DFT results

We ran r²SCAN on an In atom (bonded to 5 O; to 4 O without the defect; 2.53 Å from the defect) at interstitial H (charge +1; as a hydroxyl; nearest metals Zn at 2.4 Å, In at 2.5 Å, Zn at 2.6 Å, In at 2.7 Å and Ga at 3.0 Å) in amorphous In-Ga-Zn oxide (In:Ga:Zn = 4:2:3) (remark: not checked against measurements; a learned potential made the glass; without the cell's charged background, about 0.2 eV higher per unit of positive charge; with the core hole its sign may differ) and found that its initial-state contribution to the In 1s binding energy shift from the average over In atoms in the defect-free film is 0.49 eV and its In 1s binding energy shift in the initial-state approximation, relative to the same atom without the defect is 0.40 eV.
When the etch step (*Ge)2(*SiCl)SiCl → the surface without it + SiCl2(g) (SiCl2 leaving, with its neighbour's Cl; Ge in place of two of the site's Si neighbours) on dimer-reconstructed Si(100)-(2×1) surface with each dimer atom capped by one Cl (surface unit cell of 1.18 nm²) is calculated with r2SCAN+rVV10 (remark: the saddle may be that of another motion), the zero-point correction to the activation barrier is -0.10 eV.